Computed values

YVO4 (I41/amd), +1% uniaxial strain along [001] by PBEsol => computed smallest valence-to-conduction band gap at the same k-point 2.858 eV [experimental value: unstrained YVO4 (I41/amd): band gap = 3.7 eV (phosphor host, Eu activated)]
CaPbWO6 (calcium lead tungsten oxide) (P312), on the lattice of SrPbWO6 by HISS => computed energy band gap 3.5 eV
FeB-type zirconium monosilicide by OFR2 => density of electronic states g(E) within roughly 0.2 eV on either side of the Fermi level 0.253 states/eV per atom
ZrPdGa (P-6m2) by HSE06 => Fermi-surface average of vF 5.107 10⁵ m/s
intermetallic Ti5Sn (Cmmm) by r2SCAN => volume per atom 18 Å³/atom
intermetallic Co2CuAl (Fm-3m) by r²SCAN+SOC => magnetic moment per atom 0.5 μB/atom
PbMg2H6 (lead magnesium hydride) (P4/mmm) by HSE06 (remark: doubtful) => reciprocal of the direction-averaged inverse hole effective mass 0.282 m0
Cs2K2Mg4SbP3 (I4mm) by PBEsol => C13 13.68 GPa, C33 25.31 GPa, C44 9.40 GPa, isotropic Poisson ratio (VRH) 0.233, longitudinal sound velocity vl (polycrystalline) 3.656 km s⁻¹, transverse elastic wave velocity in the polycrystal 2.158 km s⁻¹
BaYNO (P4/mmm) by PBEsol => formation energy from the elements -1.8 eV atom⁻¹
baria (BaO) (P4_2/mnm) by HSE06 => computed energy band gap 2.8 eV [experimental value: BaO (Fm-3m): band gap = 4.2 eV (single crystal)]
Ga3P2As (P6_3mc) by r2SCAN => computed smallest valence-to-conduction band gap at the same k-point 1.365 eV
WAl3 (Pm-3m) by r2SCAN => volume per atom 15 Å³/atom
CsO4Br (F-43m), on the lattice of CsO4Cl by HSE06+BSE => electron–hole binding energy of the lowest direct excitonic state 3.310 eV, photon energy of the first optically allowed exciton resonance 4.155 eV
barium hexafluorostannate (BaSnF6) (R-3m) by PBEsol => static relative permittivity 10
intermetallic VPtGa (F-43m), on the lattice of TaPtGa by B1WC => computed smallest valence-to-conduction band gap at the same k-point 1.178 eV
Pd2GeO6 (C2/m) by rVV10 => formation energy from the elements -0.9 eV atom⁻¹
KLaSe2 (potassium lanthanum selenide) (P6_3/mmc) by r²SCAN+D3(BJ)-ATM => formation energy from the elements -2.1 eV atom⁻¹
MgTiO3 (Cmcm), on the lattice of MgSiO3 by HSE06 => avg. NN distance rNN 1.886 Å, average distance from the Ti site to its 6 nearest neighbors 1.877 Å
Hf4SbC2As (P-6m2) by LDA => volume per atom 16 Å³/atom
Cd3Hg2Se2Te3 (R3m) by PBEsol (remark: without LO-TO splitting) => maximum zone-center phonon frequency (no LO-TO splitting) 177 cm^-1
intermetallic Mg2ZrIn (P4/mmm) by PET-OMat-S (machine-learned potential) => formation energy from the elements -0.2 eV atom⁻¹
HfMoGe4 (hafnium molybdenum germanide) (C2/m) by r²SCAN+SOC => density of electronic states g(E) within roughly 0.2 eV on either side of the Fermi level 0.289 states/eV per atom
NaBa2SbO (P4/mmm) by HSE06 => volume per atom 29 Å³/atom
Co2InGe2 (P-3m1) by SevenNet-l3i5 (machine-learned potential) => volume per atom 16 Å³/atom